We ran r2SCAN on Ba3Pt7In2 (R-3m) and found that its absorptive part of the interband relative permittivity at 3 eV is 9.5 and its absorptive part of the interband relative permittivity at 5 eV is 6.9.
When GeV4Se8 (I-4m2) is calculated with r2SCAN, the net magnetization is 0.6 Bohr magnetons per atom.
We ran r2SCAN on KTl2PuF6 (C2/m) and found that its me* at 5° from the (100) plane normal is 0.35 m0, its me* along b is 0.78 m0 and its electron effective mass along a direction 5° from [001] is 0.84 m0.
When SrMnSi4O10 (P4/ncc) is calculated with r²SCAN+U shifted to the HSE06 gap, the photon energy hν at the 1 per micron onset of direct absorption is 6.05 eV, the calculated energy difference ΔE (absorption onset minus band gap) is 2.31 eV, the photon energy hν at the 10 per micron onset of direct absorption is 7.85 eV, the direct optical absorption coefficient α at λ = 589 nm is 0.00 per μm and the ideal solar cell efficiency for a 0.5 μm thick absorber with direct absorption only is 0.0 %.
We ran r²SCAN+U shifted to the HSE06 gap on Cs2NaFeF6 (Fm-3m) and found that its long-wavelength refractive index is 1.54, its electronic part of the relative permittivity (εel) is 2.37, its real part of the complex refractive index at 589 nm is 1.55, its Abbe's number is 61, its photon energy hν at the 1 per micron onset of direct absorption is 6.07 eV and its calculated energy difference ΔE (absorption onset minus band gap) is 0.76 eV.
When Mn2Fe2Ru (C2/m) is calculated with r2SCAN, the E_form is 0.0 eV per atom.
When Nb5Ni (Cmmm) is calculated with r2SCAN, the incompressibility is 182 GPa.
When Sc2Zn15Al2 (R-3m) is calculated with r2SCAN, the reflectance at a wavelength of 450 nm is 68 %, the reflectance at a wavelength of 550 nm is 62 %, the reflectance at a wavelength of 633 nm is 61 % and the reflectance at a wavelength of 650 nm is 61 %.
We ran r²SCAN+rVV10 on C6H9FO4 (P2_12_12_1) and found that its calculated band gap is 4.6 eV.
When NdCuOTe (P4/nmm) is calculated with r2SCAN, the absolute value of eQV_zz/h at the oxygen nucleus is 0.251 MHz, the highest nuclear quadrupole resonance frequency of oxygen is 0.075 MHz, the zz component of the Te electric-field-gradient tensor in its principal axis system is 5.09 ×10²¹ V/m² and the Te quadrupolar asymmetry parameter ηQ is 0.00.
We ran r²SCAN+rVV10 on La3TiSb5 (P6_3/mcm) and found that its calculated band gap is 0.0 eV.
We ran r2SCAN on Sr2ScAu4Ga3 (P-4m2) and found that its unscreened intraband plasma energy is 3.70 eV, its minimum Drude plasma frequency over polarization directions is 2.60 eV, its energy of the lowest plasmon mode is 10.53 eV, its quasi-static Q_LSPR (−ε1/ε2) at 633 nm is 0.61, its solar absorptance of an opaque sample is 36 % and its visible light transmittance of a 10 nm film is 29 %.